First-principles data

Calculations on PCl3 on Si(100)-(2×1) with each dimer atom capped by a single Cl (coverage 0.85 per nm², intact) with r2SCAN+rVV10 yield an E_def,surf of 0.00 eV, an adsorbate distortion energy of 0.00 eV, an E_int between the deformed adsorbate and surface of -0.30 eV, a change in nonlocal dispersion energy on adsorption of -0.21 eV, a ΔZPE_ads of 0.01 eV and a highest normal-mode wavenumber of the adsorbate in the harmonic approximation of 496 1/cm.

Calculations on the reaction N-H* + Ru(tmm)(CO)3 → N-Ru(CO)3(tmm·H)* (Ru(tmm)(CO)3 = tricarbonyl(trimethylenemethane)ruthenium) at a full inhibitor layer of pivalic acid (bound by tBuCOOH + NH2* → C5H9O2* + NH3; 3.4 per nm²), less one molecule per cell, on amorphous Si3N4 film surface with NH2 and NH site densities of 4.3 and 4.3 nm⁻², respectively (1.16 nm² cell, gas at 10 Pa) with transition-state theory on ωB97M-V//r2SCAN+rVV10 (remark: not checked against measurements; from a constrained structure, not a true saddle; its edge-sharing tetrahedra may be unusually reactive; one patch of a glass that a learned potential made; the slab has a lower form; with estimated vibrations) yield a log10 of the first-order rate constant for reaction of the adsorbed species, in s⁻¹, at 250 °C of -6.1.

Calculations on the gas-phase reaction SiMe3(Me-amd) → SiMe3 + Me-amd (Me-amd: N,N'-dimethylacetamidinato) with ωB97M(2)//PBE0-D3(BJ) (remark: not checked against measurements) yield a BDE_298 of 407.6 kJ mol⁻¹.

With rev-vdW-DF2, we obtain for the reaction Co(CH2CHCH2)(CO)* → Co(CH2CHCH2)* + CO* on Al/Co-terminated CoAl(110) (remark: the program warned about an electronic state) a length of the breaking Co-C bond in the transition state of 2.59 Å, an abs(ν_imag) at the TS, rigid slab of 40 1/cm, a net charge on the adsorbate at the saddle point (Bader partitioning) of -1.40 e and an E_ZPE(TS) − E_ZPE(IS) of -0.05 eV.

With r2SCAN on r2SCAN+rVV10 geometries, we obtain for a surface Cu atom (bonded to 9 Cu, and to Zr of the adsorbate; 0.3 Å below the adsorbate-free surface's top heavy atom) beside intact adsorbed ZrI4 on clean Cu(111) surface (coverage 1.14 per nm²) a ground-state Bader charge of Cu of -0.39 e and a Bader charge of Cu with the core hole (hole charge included) of 0.06 e.

With HSE06 at r2SCAN's lattice, we obtain for the H-O pair (H_i–O_i) in α-Al2O3 (charge +1, C1 symmetry, local vibrational mode: the 3rd highest of 4, a bend or wag of H across its bond to O) a vibrational wavenumber in the harmonic approximation using a cell with 80 sites and a single k point of 1212 1/cm.

Calculations on the reaction MoO2Cl2 → MoO2Cl2* (between the inhibitors) at a full inhibitor layer of trimethoxy(propyl)silane (bound by Si(nPr)(OMe)3 → SiC6H15O3* + ½ H2; 1.9 per nm²) on clean Ru(0001) surface (1.57 nm² cell) with optB88-vdW//r2SCAN+rVV10 (remark: not checked against measurements; the adsorbed precursor is ionized, so this holds only at about one per cell; the inhibitors move aside, over an unknown barrier; the top may be a constrained point on the way into the layer) yield an E_a from the adsorbed state of 0.61 eV.

Calculations on the reaction BuSH → SBu* + H* (by S-H scission, opening one of the surface's Si-O bonds; BuSH = butanethiol) on α-cristobalite SiO2(101) with a surface NH2 density of 4.9 nm⁻² (1.63 nm² cell) with r2SCAN+rVV10 (remark: not checked against measurements; the slab has a lower form; the surface is metastable, as it has a lower form) yield an adsorbed-product state energy with respect to the isolated reactants of 1.14 eV.

With RPBE//rev-vdW-DF2, we obtain for the decomposition of adsorbed W(N(CH3)2)2 to adsorbed W(N(CH3)2) and adsorbed N(CH3)2 on the (110) surface of tungsten an activation barrier relative to the adsorbed reactant of 1.35 eV.

With r2SCAN-D4//ωB97X-D3(BJ), we obtain for the gas-phase dissociative ionization e⁻ + HNEtMe → NHEt + CH3⁺ + 2 e⁻ (parent molecule: ethylmethylamine) a thermodynamic energy threshold E_thr at 0 K of 13.21 eV.

Calculations on gaseous WF5(NCO) with PBE0-D3(BJ) yield a μ of 1.56 D, a highest occupied molecular orbital eigenvalue, ε_HOMO of -10.29 eV, a theoretical energy difference between the LUMO and the HOMO of 5.79 eV, a vibrational zero-point energy of 67.8 kJ mol⁻¹, a standard-state entropy at 298 K of 411 J/(mol K) and a calculated harmonic wavenumber of the strongest IR absorption band of 2365 1/cm.

With harmonic transition-state theory on r2SCAN+rVV10//rev-vdW-DF2, we obtain for the decomposition SiH3N(CH3)2* → SiH2N(CH3)2* + H* over Ni-terminated δ-Ni2Si(100), indexed with b < a < c (remark: the same calculation in rev-vdW-DF2 missed its lab check on barriers; it probably has a faster way to split) a log10 k_f(200 °C) in s⁻¹ of 13.0, a log10 k_f(300 °C) in s⁻¹ of 13.1, a log10 k_f(400 °C) in s⁻¹ of 13.1, a log10 k_b (s⁻¹ per site, unit coverages) at 300 °C of 6.6 and a log10 of the probability of reaction per surface impingement from the gas at 300 °C of 0.0.

With scalar-relativistic r2SCAN, we obtain for a neutral Ca atom interacting with a neutral Te atom in vacuum (lowest electronic state found, spin-unrestricted) an expectation value of S² at a separation of 1.2 Å of 2.00, an expectation value of S² at a separation of 1.3 Å of 2.01, an expectation value of S² at a separation of 1.4 Å of 2.01, an expectation value of S² at a separation of 1.5 Å of 0.00, an expectation value of S² at a separation of 1.6 Å of 0.20 and an expectation value of S² at a separation of 1.8 Å of 0.00.

With DFT (LDA), we obtain for wurtzite Al0.75Sc0.25N containing 8.33 at.% gallium relative to total cations (stress-free, one quasi-random Al32Sc12Ga4N48 cell, uniform polarization reversal through the layered hexagonal structure) (remark: not checked against measurements) a polarization switching barrier of 101.2 meV per formula unit and an energy difference between the reversed and initial states at fixed dopant positions of 4.7 meV per formula unit.

Calculations on the gas-phase reaction GaH2(NH2) → GaH + NH3 with CCSD(T)//PBE0-D3(BJ) (remark: not checked against measurements) yield a one-step enthalpy of the transition state relative to the reactants at 298 K of 257.9 kJ mol⁻¹.

Calculations on the gas-phase dissociative electron attachment e⁻ + SiEt2Cl2 → SiEtCl2⁻ + C2H5 with ωB97M-V//ωB97X-D3(BJ) (remark: not checked against measurements) yield a thermodynamic energy threshold E_thr at 0 K of 1.58 eV.